First-principles data

orthorhombic Ti3MoAl8 (Imm2, No. 44), neutral antisite Ti on the Al sublattice (site 1 of 8), 24 atoms per supercell, pure elements as reference by PET-OMat-S (machine-learned potential) => formation enthalpy 0.02 eV
rhombohedral C (R-3m, No. 166), substitutional N (site 2 of 2), site fraction 1/64 by rVV10 (remark: doubtful) => ΔE_sub 0.93 eV